Calculated properties

ScInGa2O6 [Cm], +3% biaxial strain in the (001) plane, other dimensions held by GGA-PBEsol → average nearest-neighbour interatomic distance 1.950 Å, distance from oxygen to the closest atom in its first coordination shell 1.885 Å, maximum first-shell bond length around oxygen 2.261 Å
GaAlNAs [No. 25], in the unit cell of GaAlNP by GGA-PBEsol → average nearest-neighbour interatomic distance 2.052 Å, mean distance d_avg of the 4 nearest atoms from the As site 2.331 Å